Calculated properties

compound & space group & method & formation energy [eV per atom] \\
\hline
Na6Sr4TaSbO12 & F222 & r2SCAN meta-GGA & -2.43 \\